Computed values

Formula  Space group  Functional  Number of electrons in occupied 2p states per O atom  Mean energy of the filled oxygen 2p states measured from the valence band edge [eV]
La₂PdO₂  I4/mmm, No. 139  DFT (r2SCAN)  4.6  -4.13